Calculated properties

Formula & System & Functional & Remark & Fragmentation energy at 0 K [eV] \\
\hline
gas-phase dissociation GeCl3(StBu)⁻ → GeCl3 + StBu⁻ & - & ωB97M-V//ωB97X-D3(BJ) & not checked against measurements & 2.59 \\
the gas-phase dissociation SiMe2(NEtMe)⁺ → SiMe(NEtMe)⁺ + CH3 & - & ωB97M-V//ωB97X-D3(BJ) & not checked against measurements & 4.19 \\
gas-phase dissociation SiMe2(NC4H8)⁺ → SiMe(NC4H8)⁺ + CH3 & ligand: pyrrolidino & ωB97M-V//ωB97X-D3(BJ) & not checked against measurements & 4.25 \\
gas-phase dissociation GaMe2(Me-amd)⁺ → GaMe(Me-amd)⁺ + CH3 & Me-amd: N,N'-dimethylacetamidinato & ωB97M-V//ωB97X-D3(BJ) & not checked against measurements & 1.05 \\
the gas-phase dissociation InCl2(NiPr2)⁺ → InCl(NiPr2)⁺ + Cl & - & ωB97M-V//ωB97X-D3(BJ) & not checked against measurements & 2.91 \\
SiHClI⁻ formation by gas-phase elimination of atomic Cl from SiHCl2I⁻ & - & ωB97M-V//ωB97X-D3(BJ) & not checked against measurements & 2.91 \\
gas-phase dissociation CF3CF=CHF⁺ → CHF=CF + CF3⁺ & parent molecule: (Z)-1,2,3,3,3-pentafluoropropene & ωB97M-V//ωB97X-D3(BJ) & not checked against measurements & 3.27 \\
FeI(CO)3⁻ formation by gas-phase elimination of atomic I from FeI2(CO)3⁻ & - & ωB97M-V//ωB97X-D3(BJ) & not checked against measurements; a ground state's spin is unsure & 2.19 \\
the gas-phase dissociation CuCl(OH)⁻ → CuCl⁻ + OH & - & ωB97M-V//ωB97X-D3(BJ) & not checked against measurements; the double hybrid and the other functionals disagree & 4.51 \\
gas-phase dissociation [(AlI3)2]⁺ (rearranged) → AlI3⁺ + AlI3 & - & ωB97M-V//ωB97X-D3(BJ) & not checked against measurements & 1.94 \\
MoF⁻ formation by gas-phase elimination of atomic Cl from MoFCl⁻ & - & ωB97M-V//ωB97X-D3(BJ) & not checked against measurements; a ground state's spin is unsure & 5.06 \\
reaction MoOCl(OH)⁺(g) → MoOCl⁺(g) + OH(g) & - & ωB97M-V//ωB97X-D3(BJ) & not checked against measurements & 4.10 \\
dissociation of gaseous Si(SiH3)Cl⁻ into SiCl⁻ and SiH3 & - & ωB97M-V//ωB97X-D3(BJ) & not checked against measurements & 2.92 \\
gas-phase dissociation TiCl3(SMe)⁺ → TiCl2(SMe) + Cl⁺ & - & ωB97M-V//ωB97X-D3(BJ) & not checked against measurements & 7.58 \\
gas-phase dissociation Pt(acac)⁻ → Pt + acac⁻ & acac: acetylacetonato & ωB97M-V//ωB97X-D3(BJ) & not checked against measurements; a ground state's spin is unsure & 1.17 \\
unimolecular decomposition CF2CFCF2⁻ → F⁻ + CF2CFCF in vacuum & parent molecule: pentafluoroallyl radical & ωB97M-V//ωB97X-D3(BJ) & not checked against measurements & 2.42 \\